{"formula": "monoclinic CdSrI4", "sg": "C2/m, no. 12", "xc": "HSE06", "calculated minimum direct band gap [eV]": 3.24}
{"formula": "tetragonal HgCs2S2", "sg": "I4/mmm, no. 139", "xc": "HSE06", "calculated minimum direct band gap [eV]": 3.10}
{"formula": "rhombohedral NiCuNaF6", "sg": "R3, no. 146", "xc": "r2SCAN", "calculated minimum direct band gap [eV]": 0.85}
{"formula": "tetragonal Be2ZnN2", "sg": "P42/nmc, no. 137", "xc": "HSE06", "calculated minimum direct band gap [eV]": 4.22}
{"formula": "rhombohedral Pd3BaAs2Te2", "sg": "R-3m, no. 166", "xc": "HSE06", "calculated minimum direct band gap [eV]": 0.32}
{"formula": "monoclinic H4POBr", "sg": "Cm, no. 8", "xc": "HSE06", "calculated minimum direct band gap [eV]": 4.58}
{"formula": "trigonal Mo2ZrO8", "sg": "P-3m1, no. 164", "xc": "HSE06", "calculated minimum direct band gap [eV]": 4.78, "calculated density [g/cm³]": 3.50, "energy above the convex hull of competing phases [meV/atom]": -45, "measured": "Mo2ZrO8 (phase not stated): density 3.9 g/cm³"}
{"formula": "rhombohedral TlAtF6", "sg": "R-3, no. 148", "xc": "HSE06", "calculated minimum direct band gap [eV]": 5.65}